DFT results

crystal  space group  system  method  result
Sm2Ge2O7  Fd-3m  -  r2SCAN+rVV10  V/N 11.5 A^3/atom
B2LaLuO6  P21/c, monoclinic  -  an estimate of Ce³⁺'s light (r2SCAN+U ΔSCF and a learned potential's force constants)  estimated Stokes shift for trivalent cerium 0.30 eV; predicted full width at half maximum of each of the two Ce³⁺ emission sub-bands at 300 K 228 meV
Mg2OS  Pmmn, orthorhombic  -  r2SCAN meta-GGA  shear modulus 64 GPa; elastic modulus 158 GPa
CaPbS2  Fd-3m, cubic  carriers: holes  HSE06 with spin-orbit coupling where it matters, averaged at 300 K, over all directions  avg. m_h* at the HSE06 level 0.61 m₀
ordered In0.5Ga1.5O3  P-1, triclinic  H at an interstitial site (H_i)  the study of a defect in DD-RSH-CAM (with r2SCAN's lattice and size correction)  H⁺ interstitial formation energy for E_F at the top of the valence band (DD-RSH-CAM, chemical potential set by H2 gas) -3.53 eV
BaIrSr  P21/m, monoclinic  -  vdW-DF-cx  density 5.97 g/cm^3; formation energy ΔE_cp relative to the most competing phases 41 meV/atom; electronic DOS g(E_F) 1.06 per eV per atom
Mn5Si16V3  P222, orthorhombic  -  r2SCAN meta-GGA  largest local moment 1.56 Bohr magnetons; magnetic polarization J 0.00 T; absolute value of the spin polarization at E_F 0.00 %; min(E_non-FM) − E_FM -26 meV per magnetic atom
CrB-type nickel monoboride  -  (111) surface  r2SCAN meta-GGA  ΔE_ads of undissociated CH4 at the r²SCAN level -0.06 eV